With transition-state theory on optB88-vdW//r²SCAN+rVV10, we obtain for the reaction phenol → OPh* + H* (by O-H scission, opening one of the surface's Si-O bonds) on methylated a-SiO2 slab modeling SiOCH, bearing 2.8 Si-CH3 groups and 1.4 OH groups per nm² (1.45 nm² slab cell, gas phase at 10 Pa) (remark: r2SCAN+rVV10 missed its lab check on sticking probabilities; one patch of a glass that a learned potential made; the slab may have a lower form) an activation energy for reaction out of the adsorbed state from the Arrhenius equation at 250 °C of 1.16 eV, a log k (base 10, k in s⁻¹) for the surface reaction from the adsorbed state at 250 °C of 1.3, a log10 of the reverse rate constant in s⁻¹ at 250 °C of 3.3 and a log10 of the site-normalised forward rate (s⁻¹) at 250 °C, reverse step neglected of -3.0.